In3GaSe3S (P3m1, no. 156), -0.5% biaxial strain parallel to (0001) by PBE+D3(BJ) -> strain perpendicular to the (0001) plane 0.296 %
ZnAl2O4 spinel (Fd-3m, no. 227) by GLLB-SC (remark: doubtful) -> directional harmonic mean hole mass ⟨1/mh*⟩⁻¹ 0.999 m0